Computed values

LAK on r²SCAN geometries run on low-density amorphous structure of InGaZnO4 at 5.53 grams per cubic centimetre, O atom (bonded to 1 In, 1 Ga and 2 Zn; 2.64 Å from the defect) at an O vacancy holding two H (charge +2; as one H on metal and a hydroxyl; the missing O was bonded to 2 In and 1 Zn; nearest metals In at 2.1 Å, In at 2.1 Å, Zn at 2.6 Å, Zn at 3.6 Å and Zn at 3.6 Å) (remark: such values missed their lab check; a learned potential made the glass) finished: ¹⁷O quadrupolar coupling constant C_Q = 2.39 MHz